Simulation summary

Compound; Space group; Functional; Incompressibility [GPa]; experiment
zinc-blende GaN; F-43m; PBEsol; 188; GaN (P63mc): bulk modulus 200 GPa (recommended rounded value)